Calculated properties

## B1 cadmium oxide, (001) surface, 4.7 Å thin film
LDA results
remark: doubtful: it includes the strain energy of another functional's geometry
E$_{surf}$: 0.89 J m-2
lab value: CdO (Fm-3m): mean surface energy 0.5 J/m² (rough surface enthalpy from heat of dissolution of powder, heat of solution calorimetry)

## Ti$_3$CoPd$_2$Ge$_3$ (titanium cobalt palladium germanide) [Amm2, no. 38], (010) surface, 17.2 Å thin film
PBE results
E$_{surf}$: 1.88 J m-2

## hcp rhenium [P6$_3$/mmc, no. 194], (0001) surface, 11.1 Å thin film
r²SCAN results
remark: doubtful: it includes the strain energy of another functional's geometry
E$_{surf}$: 2.83 J m-2

## SrCaF4 [P4/mmm], (101) surface, 6.5 Å film
PET-MAD-S 1.6+D3(BJ) (machine-learned potential) results
E$_{surf}$: 0.55 J m-2

## HgCd$_2$S$_2$Te [P3m1, no. 156], (11-20) surface, 6.4 Å thin film
PBEsol results
E$_{surf}$: 0.28 J m-2

## delafossite CuInO2 [R-3m], (10-10) surface, 4.8 Å film
PBEsol results
E$_{surf}$: 1.45 J m-2

## LaTiGe$_2$ (lanthanum titanium germanide) [Cmcm, no. 63], (001) surface, 10.4 Å thin film
PBEsol results
E$_{surf}$: 1.45 J m-2

## W3Ge2Si4 [C2/m], (110) surface, 7.6 Å film
r²SCAN results
remark: doubtful: it includes the strain energy of another functional's geometry
E$_{surf}$: 2.27 J m-2

## TiMo intermetallic [Cmmm, no. 65], (010) surface, 16.4 Å thin film
PET-OMat-S (machine-learned potential) results
E$_{surf}$: 1.95 J m-2

## Ti$_2$Ag intermetallic [I4/mmm, no. 139], (001) surface, 17.8 Å thin film
PBE results
E$_{surf}$: 2.96 J m-2

## GeSiO$_4$ [Cmmm, no. 65], (010) surface, 12.4 Å thin film
LAK results
remark: doubtful: it includes the strain energy of another functional's geometry
E$_{surf}$: 1.24 J m-2

## Be$_2$CaCS [P3m1, no. 156], (11-20) surface, 6.9 Å thin film
PBEsol results
remark: doubtful: it includes the strain energy of another functional's geometry
E$_{surf}$: 0.77 J m-2

## Te2GeO6 [P21/c], (010) surface, 10.3 Å film
PBEsol results
E$_{surf}$: 0.79 J m-2

## BaNa9 [P-6m2], (11-20) surface, 7.8 Å film
WC results
remark: doubtful: it includes the strain energy of another functional's geometry
E$_{surf}$: 0.35 J m-2

## hexagonal magnesium diboride, (11-20) surface, 10.6 Å thin film
vdW-DF-cx results
remark: doubtful: it includes the strain energy of another functional's geometry
E$_{surf}$: 2.99 J m-2

## SnGeTe$_2$ [P4/mmm, no. 123], (110) surface, 15.3 Å thin film
WC results
E$_{surf}$: 0.28 J m-2

## dhcp Co [P63/mmc], (0001) surface, 4.0 Å film
PBE results
remark: doubtful: it includes the strain energy of another functional's geometry
E$_{surf}$: 2.06 J m-2
lab value: Co (Fm-3m): mean surface energy 1.95 J/m² (solid at melting point)

## Cu [Fm-3m], (110) surface, 6.2 Å film
WC results
remark: doubtful: it includes the strain energy of another functional's geometry
E$_{surf}$: 1.88 J m-2
lab value: Cu (Fm-3m): mean surface energy 1.65 J/m² (solid-vapor)

## body-centered cubic lithium, (110) surface, 7.3 Å thin film
r²SCAN results
E$_{surf}$: 0.49 J m-2

## gallium nitride (GaN), (10-10) surface, 8.4 Å thin film
PBE+D4 results
remark: doubtful: it includes the strain energy of another functional's geometry
E$_{surf}$: 2.00 J m-2

## PtNiAl$_2$ intermetallic [Pmmm, no. 47], (110) surface, 10.6 Å thin film
PBEsol results
remark: doubtful: it includes the strain energy of another functional's geometry
E$_{surf}$: 1.51 J m-2

## VOTe [Cmmm, no. 65], (100) surface, 6.4 Å thin film
SevenNet-0 (machine-learned potential) results
E$_{surf}$: 0.12 J m-2

## InAl4P2As3 [R3m], (11-20) surface, 8.0 Å film
PBEsol results
E$_{surf}$: 0.74 J m-2

## TiMoAl$_6$ intermetallic [C2/m, no. 12], (010) surface, 3.8 Å thin film
LDA results
remark: doubtful: it includes the strain energy of another functional's geometry
E$_{surf}$: 2.14 J m-2

## magnesium (Mg) [Fm-3m, no. 225], (311) surface, 5.4 Å thin film
EAM (force field) results
E$_{surf}$: 0.45 J m-2
lab value: Mg (P63/mmc): mean surface energy 0.79 J/m²

## TaNbC$_2$ (tantalum niobium carbide) [P-6m2, no. 187], (11-20) surface, 9.1 Å thin film
PBE results
remark: doubtful: it includes the strain energy of another functional's geometry
E$_{surf}$: 2.49 J m-2

## AlGa$_3$N$_2$P$_2$ [Cm, no. 8], (010) surface, 7.0 Å thin film
r2SCAN+D3(BJ) results
remark: doubtful: it includes the strain energy of another functional's geometry
E$_{surf}$: 1.10 J m-2

## SnSeS [Imma, no. 74], (110) surface, 10.6 Å thin film
LDA results
remark: doubtful: it includes the strain energy of another functional's geometry
E$_{surf}$: 0.44 J m-2

## InGaAsSb [P3m1, no. 156], (11-20) surface, 6.6 Å thin film
MS2 results
remark: doubtful: it includes the strain energy of another functional's geometry
E$_{surf}$: 0.52 J m-2

## anti-CdCl2-type cesium oxide, (11-20) surface, 4.1 Å thin film
optB88-vdW results
remark: doubtful: it includes the strain energy of another functional's geometry
E$_{surf}$: 0.29 J m-2

## TaWSi$_4$ (tantalum tungsten silicide) [Cmmm, no. 65], (010) surface, 16.0 Å thin film
PBE results
remark: doubtful: it includes the strain energy of another functional's geometry
E$_{surf}$: 2.22 J m-2

## InGaPAs [R3m], (11-20) surface, 4.0 Å film
PET-OMat-S (machine-learned potential) results
E$_{surf}$: 0.38 J m-2